1. triclinic silver iron molybdenum oxide AgFe2Mo3O12 (P-1): r2SCAN+U shifted to the HSE06 gap static index of refraction (electronic only) 2.21, ε∞ 4.90, refractive index n (λ = 589 nm) 2.21, static electronic birefringence 0.117, Δn at 589 nm 0.169, threshold energy for direct absorption of 1 per micrometer 1.23 eV
2. triclinic C15H9F5N2O2 (P-1): r2SCAN+rVV10 shifted to the HSE06 gap static index of refraction (electronic only) 1.76, ε∞ 3.09, refractive index n (λ = 589 nm) 1.81, static electronic birefringence 0.422, Δn at 589 nm 0.480, νd 21